Calculated properties

## amorphous-phase In2O3, O atom (of those within 4 Å) whose 1s level changes most at interstitial H (charge -1)
HSE06 ΔSCF on r2SCAN geometries results
remark: not checked against measurements; a learned potential made the glass; without the cell's charged background, about 0.2 eV higher per unit of positive charge; some sites aren't minima in HSE06; some sites include a lasting rearrangement of the glass; most sites probably have a lower form
ΔE_B(O 1s) relative to the O average in the defect-free film (mean of 28 sites): -0.32 eV
lowest O 1s core-level shift among 28 sites, relative to the mean O 1s binding energy of the defect-free film: -0.88 eV
ΔBE(O 1s) relative to the O mean in the defect-free film (max of 28 sites): 0.35 eV
O 1s core-level shift (CLS) averaged over the 10 sites with 3 In as bonded neighbours and referenced to the mean O binding energy in the defect-free film: -0.56 eV
O 1s core-level shift (CLS) averaged over the 18 sites with 4 In as bonded neighbours and referenced to the mean O binding energy in the defect-free film: -0.19 eV

## Ge(111), with one H on each top Ge atom, after replacing 0.8 H per nm² by F, 1.25 nm² cell
r2SCAN+rVV10 results
remark: from a provisional projection
mean ICOHP per F–Ge bond, added F with 1 Ge neighbours: -6.56 eV
mean ICOBI per F–Ge bond, added F with 1 Ge neighbours: 0.64

## Te-doped AlSb (F-43m, 2.7×10²⁰ cm⁻³, 1.56% of Sb sites substituted), ordered neutral dopants, r2SCAN+rVV10 lattice parameters of the pristine host, spin-orbit coupling neglected
r2SCAN meta-GGA results
remark: not checked against measurements
E_F − E_CBM: 0.112 eV

## amorphous indium gallium zinc oxide with an atomic ratio of In:Ga:Zn = 1:1:2, O atom (bonded to 1 In, 1 Ga and 2 Zn; 3.44 Å from the defect) at interstitial H (charge +1; as a hydroxyl; nearest metals Zn at 2.5 Å, Zn at 2.5 Å, In at 2.7 Å, In at 2.7 Å and In at 2.7 Å)
r2SCAN meta-GGA results
remark: not checked against measurements; a learned potential made the glass; includes a lasting rearrangement of the glass; without the cell's charged background, about 0.2 eV higher per unit of positive charge; with the core hole its sign may differ
initial-state O 1s core-level shift (CLS) from the mean O binding energy in the defect-free film: 0.30 eV
initial-state O 1s core-level binding energy shift relative to the same atom in the defect-free structure: 0.22 eV

## product complex of the gas-phase ligand exchange MoO2(acac)2 + SiH2I2 → MoO2(acac)I + SiH2IOC(CH3)(CHC(CH3)(O)), singlet; acac: acetylacetonate
PW6B95-D3(BJ)//ωB97X-D3(BJ) results
remark: not checked against measurements
H_rel (298 K, separated reactants as zero): -56.9 kJ/mol

## monoclinic hafnium oxide (space group P2_1/c, #14), F_O–Ba_Hf, charge 0, spin 1/2, on the O site with 3 Hf at a mean 2.08 Å, about C1 symmetry, nucleus: Hf with 7 O at 1.98 to 2.36 Å, 2.27 Å from the atom with the most spin
HSE06 hybrid DFT results
remark: this charge is never the stable one
atomic spin population (Voronoi partitioning): -0.013 electrons
spin-up minus spin-down s occupation in the atom's PAW sphere: -0.001 electrons
p-projected spin magnetization within the atom's PAW sphere: -0.001 electrons
d contribution to the site's PAW-sphere spin magnetisation: -0.012 electrons

## hydroxylated α-cristobalite SiO2(101) (single silanols, 4.9 OH/nm²), band of the Si-O stretch of OH bonded to Si (mixed with the motion of the slab's own bonds; 2 modes per cell) at the reacting site after the step O-H* + SiH2I2 → O-SiH2I* + HI, A_cell = 1.6 nm²
rev-vdW-DF2 results
remark: the product may have lower forms
mean length of the bonds involved in the stretch: 1.640 Å

## BN (boron nitride) (space group F-43m, #216), O_N–C_B, charge 0, C3v symmetry, atom: the defect's O, with 3 B as neighbours
r2SCAN meta-GGA results
on-site IFC along the stiffest principal axis (rest of the lattice fixed): 31.7 eV/Å²
middle eigenvalue of the on-site force-constant matrix with all other atoms held fixed: 31.5 eV/Å²
smallest eigenvalue of the on-site force-constant matrix with all other atoms held fixed: 22.5 eV/Å²

## SiH2Cl2 on clean Si(111)-(2×2) with adatoms and rest atoms, coverage 0.65 per nm², reacted: split into SiH2Cl (on Si) and Cl (on Si), 1 Si-Cl bond opened
r2SCAN+rVV10 results
remark: this method missed its lab check; other products may be lower
ΔE_ads, reactive, from the gas phase (exothermic < 0): -2.10 eV

## amorphous-phase Ga2O3, O atom (bonded to 3 Ga; 3.57 Å from the defect) at an O vacancy with one H 2.5 Å away (charge -1; as H on metal; the missing O was bonded to 3 Ga; the metals nearest to the vacant site are Ga at 1.1 Å, Ga at 1.6 Å, Ga at 2.5 Å, Ga at 3.1 Å and Ga at 3.4 Å)
r2SCAN meta-GGA results
remark: not checked against measurements; a learned potential made the glass; metals trap two of the electrons; without the cell's charged background, about 0.2 eV higher per unit of positive charge; with the core hole its sign may differ
initial-state O 1s core-level shift (CLS) from the mean O binding energy in the defect-free film: 0.10 eV
initial-state O 1s core-level binding energy shift relative to the same atom in the defect-free structure: 0.10 eV

## individual Co adatom on Rh(111) in the presence of 0.25 ML of coadsorbed C
RPBE results
remark: the same calculation in r2SCAN+rVV10 missed its lab check on metal adatoms; the added element's arrangement is assumed
E_b of the adatom relative to the free atom (negative = bound): -5.297 eV

## Si dangling bond (backed by two Si and one Ge) with added F near the interface of nitrided SiO2 on Si0.75Ge0.25(110) strained to Si, z = 1.0 Å into Si0.75Ge0.25, with z = 0 at interface 2
r2SCAN meta-GGA results
remark: one site in one model; the site was built around H, so may be tight; a lower structure may be missing; not checked against measurements
binding energy of F relative to an interstitial F 9.4 Å into the Si0.75Ge0.25, E_F at the VBM of Si0.75Ge0.25 (positive = bound): 2.87 eV
fluorine binding energy (> 0 if bound) relative to the interstitial 9.4 Å within Si0.75Ge0.25, E_F at mid-gap of Si0.75Ge0.25: 3.14 eV
energy gained by moving F from an interstitial site 9.4 Å into Si0.75Ge0.25 to the bound site, E_F at the conduction-band edge of Si0.75Ge0.25: 2.76 eV

## CCCC* dissociation into CCC* and C* on the Al/Ru-terminated RuAl(110) surface
optB88-vdW//rev-vdW-DF2 results
remark: the same calculation in rev-vdW-DF2 missed its lab check
activation energy from the adsorbed reactant: 1.31 eV

## elementary step SiHCl3* → SiCl3* + H* on the F-precovered (10.1 per nm²) Si-terminated RhSi(011) surface of MnP type, axes b < a < c, lateral cell area: 1.58 nm²
rev-vdW-DF2 results
remark: this method missed its lab check on clean surfaces' barriers; the surface itself rearranges; the layer rearranges into a lower form than its reference; the layer has a lower arrangement that the search missed; counts from the reactant's rearranged layer; the top may be too high, as its layer is in a higher form than the reactant's; may include a further rebuilding of the surface
activation energy from the adsorbed reactant: 0.68 eV

## MoCl4* → MoCl3* + Cl* on Si-terminated tetragonal MoSi2(112) with 8.1 Cl/nm² preadsorbed, lateral cell area: 1.24 nm²
r2SCAN+rVV10//rev-vdW-DF2 results
remark: the same calculation in rev-vdW-DF2 missed its lab check on clean surfaces' barriers; the surface itself rearranges; the layer has a lower arrangement that the search missed; may include a further rebuilding of the surface; no saddle, and the path may rise further
barrier along the proposed path, relative to the adsorbed reactant: 2.09 eV

## gas-phase protolysis NiH(tmeda)Cl + H2 → NiH2(tmeda) + HCl, tmeda: tetramethylethylenediamine
collision-limit rate theory on ωB97M-V//ωB97X-D3(BJ) results
remark: this method missed its lab check on rates; no saddle was found, and the real rate may be far lower; a ground state's spin is unsure; needs a change of spin, so may be far slower
upper limit on log10 of the high-pressure limiting rate coefficient in cm³ molecule⁻¹ s⁻¹ for the triplet channel at 100 °C: -28.1
upper limit on log10 of the high-pressure limiting rate coefficient in cm³ molecule⁻¹ s⁻¹ for the triplet channel at 200 °C: -24.1
upper limit on log10 of the high-pressure limiting rate coefficient in cm³ molecule⁻¹ s⁻¹ for the triplet channel at 300 °C: -21.4
upper limit on log10 of the high-pressure limiting rate coefficient in cm³ molecule⁻¹ s⁻¹ for the triplet channel at 400 °C: -19.6

## gaseous Sc(Me-amd)CpI, Me-amd: N,N'-dimethylacetamidinate
ωB97X-D3(BJ) results
dipole moment: 4.91 D

## zinc-blende GaAs (space group F-43m), Be on Ga's site next to O on As's site, charge 0, atom: As with 1 Be at 2.21 Å and 3 Ga at 2.45 to 2.46 Å, 2.2 Å from the defect
PBEsol ΔSCF on r2SCAN geometries results
remark: such values missed their lab check; one k-point can split like atoms by about 0.3 eV
As 3d core-level shift relative to the perfect crystal: -0.16 eV

## TaN (tantalum nitride) (space group P-62m, #189), diffusion of interstitial gold
r2SCAN meta-GGA results
gold Bader net charge in the minimum-energy state: -1.23 e
Au magnetic moment in the lowest-energy configuration: 0 μ_B
defect-induced volume change upon relaxation, lowest-energy state: 23.6 Å^3
shortest Au-Ta distance in the lowest-energy state: 2.31 Å
shortest Au-N distance in the lowest-energy state: 2.66 Å

## θ-Al2O3 (space group C2/m), Ga on Al's site next to a vacancy of O, charge +1, spin 1/2, on the Al site with 4 O at a mean 1.77 Å and the O site with 3 Al at a mean 1.83 Å, about Cs symmetry, nucleus: Al with 5 O at 1.83 to 1.96 Å, 3.36 Å from the atom with the most spin, mean of 2 alike
r2SCAN on HSE06 geometries results
remark: this charge is never the stable one
²⁷Al quadrupolar coupling constant: 7.94 MHz
atomic spin population (Voronoi partitioning): 0.071 electrons

## amorphous indium gallium zinc oxide with an atomic ratio of In:Ga:Zn = 3:1:1, O atom (bonded to 3 In and 1 Ga; 3.73 Å from the defect) at an O vacancy with one H 4.0 Å away (charge -1; as H on metal; the missing O was bonded to 2 In and 2 Zn; the metals nearest to the vacant site are Ga at 1.6 Å, In at 1.6 Å, Zn at 2.1 Å, Ga at 3.2 Å and Zn at 3.4 Å)
r2SCAN meta-GGA results
remark: not checked against measurements; a learned potential made the glass; it may ionize in a larger cell; metals trap two of the electrons, and in HSE06 such forms are almost never as stable as charge +1; without the cell's charged background, about 0.2 eV higher per unit of positive charge; with the core hole its sign may differ
initial-state O 1s core-level shift (CLS) from the mean O binding energy in the defect-free film: 0.28 eV
initial-state O 1s core-level binding energy shift relative to the same atom in the defect-free structure: 0.00 eV

## CH2CHCH2 adsorbed on Si-terminated NiSi2(111) precovered with 2.6 Si per nm², 1.15 nm² cell
rev-vdW-DF2 results
net Bader charge of the adsorbate: -1.66 e
change in work function due to adsorption: -0.52 eV
ω_max of the adsorbate (harmonic): 2977 cm^-1

## anatase titanium dioxide (space group I4_1/amd, #141), Y_Ti–F_O, charge +1, spin 1/2, about C2v symmetry, nucleus: O with 3 Ti at 1.92 to 1.99 Å, 2.69 Å from the atom with the most spin, mean of 4 alike
HSE06 hybrid DFT results
remark: a lower, rearranged state exists
¹⁷O principal hyperfine coupling constant (smallest in magnitude): -3.21 MHz
intermediate-magnitude principal value of the ¹⁷O hyperfine tensor: -3.33 MHz
¹⁷O HFC principal value A_ii (greatest in magnitude): -22.1 MHz
core contribution to the ¹⁷O Fermi contact term: 5.13 MHz

## Mo (molybdenum) (space group Im-3m, #229), Br adatom on the (110) surface, step-site Br bonded to 2 edge Mo, non-reconstructed (5 4 -1) slab, steps ∥ [1-11], 11.5 Å terraces, 8.1 Å of step per adsorbate
GGA-PBEsol results
remark: not checked against measurements
relative energy ΔE with respect to the most favorable terrace site: -0.21 eV